Simulation summary

CsRb₂Au₃As₂ (R3̄m, #166); DFT (r2SCAN); ε∞ 7.27
BaTi₂O₅ (C2/m, #12); DFT (r2SCAN); ε∞ 5.10
arsenopyrite-type RuSbTe (P21/c); DFT (r2SCAN); ε∞ 19.91
KGe₅P₇ (Pmc2₁, #26); DFT (r2SCAN); ε∞ 6.90